Simulation summary

RuNi₂Ta (P4₂/mmc)
functional: r²SCAN
total magnetic moment per atom: 0.2 μ_B/atom

Ta₅C₃N₃ (P-31m)
functional: r²SCAN
cell volume per atom: 12 A^3/atom

WAuSbO₆(010) surface (C2/c), on: cation
functional: r2SCAN+U
remark: with the NH3 split
energy of adsorption of NH₃ at a metal or metalloid ion site: -2.61 eV
adsorption energy difference (H₂O minus NH₃) at a metal or metalloid cation site: 1.25 eV

Ti6Pt7Ge5Sb2 (P1)
functional: r²SCAN
computed electronic band gap: 0.0 eV

Bi₂AgTe₄ (R-3m)
functional: r²SCAN
computed electronic band gap: 0.0 eV

GaPHF(0001) surface (P-3m1)
functional: r2SCAN+rVV10
remark: about 4.8 eV more on a face of like energy
VBM depth below vacuum (semi-local functional): 4.70 eV
electron affinity χ from a semilocal functional: 2.43 eV

TiS₂ (Pnma)
functional: r2SCAN+rVV10
ρ_calc: 3.22 g/cm^3
formation energy ΔE_cp relative to the most competing phases: 6 meV per atom
cohesive energy per atom: 5.20 eV atom⁻¹
observed: TiS2 (P-3m1): density = 3.22 g/cm³ (293 K), cohesive energy = 4.94 eV per atom (heats of formation)

WZnN₂(10-17) surface (R3m)
functional: r²SCAN
remark: perhaps lowered by a distortion
surface energy per unit area: 2.0 J/m²

Pt₂CrMg(111) surface (P4/mmm)
functional: r²SCAN
r²SCAN adsorption energy E_ads of molecularly adsorbed CO₂: -0.89 eV

KLiMnAs2O6 (P21)
functional: r2SCANh
formation enthalpy: -1.8 eV atom⁻¹

AlCoReSi (F-43m)
functional: r²SCAN
shear modulus G: 107 GPa
E: 280 GPa

IrLaO₃ (Pnma)
functional: r2SCAN+rVV10
formation enthalpy: -2.3 eV atom⁻¹